When tetragonal zinc phosphide is calculated with DFT-PBE, the theoretical widest gap near the Fermi level is 0.333 eV and the theoretical gap between filled and empty levels is 0.333 eV. When it is measured, the band gap is 1.5 eV.
We ran DFT-PBE on CuNaBaO2 (space group C2/c, No. 15) and found that its volume is 18 Å³/atom.